Calculated properties

crystal & space group & method & result \\
\hline
monoclinic AgSO3F & C2/m & r2SCAN+rVV10 & hole mass along the b-axis 3.0 mₑ; hole effective mass along a 3.3 mₑ; m_h* (⊥ ab plane) 21 mₑ \\
tetragonal FrNa2NbO4 & I-42m & r2SCAN + SOC & electronic band gap at the r2SCAN+SOC level 3.91 eV \\
tetragonal Pd15AgBi4 & P4/mmm & r²SCAN & σ_abs/V for a small spherical nanoparticle in water at λ = 400–700 nm 13 μm²/μm³; σ_abs/V for a small spherical nanoparticle in water at λ = 700–1350 nm 3.3 μm²/μm³ \\
triclinic C18H15CrNO3 & P-1 & r2SCAN+rVV10 & E_above_hull 273 meV/atom; cohesive energy of the solid 5.16 eV per atom; crystal density 1.53 g/cc \\